DFT results

## AlYSn2 [I4/mmm]
PET-OMat-S (machine-learned potential) results
elastic constant C44: 23.71 GPa
Poisson's ratio (Hill average): 0.285
longitudinal speed of sound in a polycrystal: 3.927 km/s
transverse speed of sound in a polycrystal: 2.154 km/s
elastic Debye temperature: 248.4 K

## HfPdIn2 [P4/mmm]
PET-MAD-S 1.6 (machine-learned potential) results
elastic constant C44: 63.74 GPa
Poisson's ratio (Hill average): 0.326
longitudinal speed of sound in a polycrystal: 3.703 km/s
transverse speed of sound in a polycrystal: 1.882 km/s
elastic Debye temperature: 233.9 K

## Li4BaAs2 [R-3m]
SevenNet-0+D3(BJ) (machine-learned potential) results
elastic constant C44: 17.51 GPa
Poisson's ratio (Hill average): 0.243
longitudinal speed of sound in a polycrystal: 4.324 km/s
transverse speed of sound in a polycrystal: 2.518 km/s
elastic Debye temperature: 307.9 K

## Pt6InSi [P4/mmm]
SevenNet-0 (machine-learned potential) results
elastic constant C44: 38.20 GPa
Poisson's ratio (Hill average): 0.439
longitudinal speed of sound in a polycrystal: 3.899 km/s
transverse speed of sound in a polycrystal: 1.291 km/s
elastic Debye temperature: 174.5 K

## Ti2MoPd [Fm-3m]
r²SCAN results
elastic constant C44: 66.53 GPa
Poisson's ratio (Hill average): 0.311
longitudinal speed of sound in a polycrystal: 6.017 km/s
transverse speed of sound in a polycrystal: 3.148 km/s
elastic Debye temperature: 421.3 K

## ScTiIrGa [P4mm]
MACE-MPA-0 (machine-learned potential) results
elastic constant C44: 52.60 GPa
Poisson's ratio (Hill average): 0.322
longitudinal speed of sound in a polycrystal: 4.580 km/s
transverse speed of sound in a polycrystal: 2.349 km/s
elastic Debye temperature: 305.6 K

## BaMg2Bi2O8 [R-3]
PET-OMat-S+D3(BJ) (machine-learned potential) results
elastic constant C44: 27.66 GPa
Poisson's ratio (Hill average): 0.259
longitudinal speed of sound in a polycrystal: 3.835 km/s
transverse speed of sound in a polycrystal: 2.186 km/s
elastic Debye temperature: 294.5 K

## Li4SrN2 [I41/amd]
PET-OMAD-S (machine-learned potential) results
elastic constant C44: 21.49 GPa
Poisson's ratio (Hill average): 0.247
longitudinal speed of sound in a polycrystal: 6.417 km/s
transverse speed of sound in a polycrystal: 3.721 km/s
elastic Debye temperature: 514.4 K

## YTi2Rh3 [P4/mmm]
PET-OMat-S (machine-learned potential) results
elastic constant C44: 43.34 GPa
Poisson's ratio (Hill average): 0.349
longitudinal speed of sound in a polycrystal: 4.968 km/s
transverse speed of sound in a polycrystal: 2.389 km/s
elastic Debye temperature: 312.8 K

## In3BPSb3 [R3m]
PET-OMat-S (machine-learned potential) results
elastic constant C44: 20.59 GPa
Poisson's ratio (Hill average): 0.307
Vickers hardness (empirical estimate): 3.229 GPa
longitudinal speed of sound in a polycrystal: 3.794 km/s
transverse speed of sound in a polycrystal: 2.000 km/s
elastic Debye temperature: 216.3 K

## CaSiF6 [R-3]
PET-MAD-S 1.6 (machine-learned potential) results
elastic constant C44: 35.54 GPa
Poisson's ratio (Hill average): 0.011
longitudinal speed of sound in a polycrystal: 3.756 km/s
transverse speed of sound in a polycrystal: 2.641 km/s
elastic Debye temperature: 359.6 K

## MnPd8 [I4/mmm]
MACE-MPA-0 (machine-learned potential) results
elastic constant C44: 79.45 GPa
Poisson's ratio (Hill average): 0.342
longitudinal speed of sound in a polycrystal: 4.376 km/s
transverse speed of sound in a polycrystal: 2.146 km/s
elastic Debye temperature: 288.4 K

## Y2CuPd [Fm-3m]
GGA-PBEsol results
elastic constant C44: 35.82 GPa
Drude plasma energy (mean over directions): 5.418 eV
resistivity times mean free path, ρλ (mean over directions): 9.357 10⁻¹⁶ Ω m²
Poisson's ratio (Hill average): 0.330
longitudinal speed of sound in a polycrystal: 4.373 km/s
transverse speed of sound in a polycrystal: 2.204 km/s

## TiSi4TaC6 [P3m1]
GGA-PBEsol results
elastic constant C44: 56.82 GPa
Poisson's ratio (Hill average): 0.290
longitudinal speed of sound in a polycrystal: 8.192 km/s
transverse speed of sound in a polycrystal: 4.453 km/s
elastic Debye temperature: 658.0 K

## NaNiCl3 [R-3]
MACE-MPA-0 (machine-learned potential) results
elastic constant C44: 12.08 GPa
Poisson's ratio (Hill average): 0.298
longitudinal speed of sound in a polycrystal: 4.245 km/s
transverse speed of sound in a polycrystal: 2.277 km/s
elastic Debye temperature: 269.9 K

## Ca2AgIn [P4/mmm]
PET-MAD-S 1.6 (machine-learned potential) results
elastic constant C44: 30.21 GPa
Poisson's ratio (Hill average): 0.273
longitudinal speed of sound in a polycrystal: 3.800 km/s
transverse speed of sound in a polycrystal: 2.124 km/s
elastic Debye temperature: 235.9 K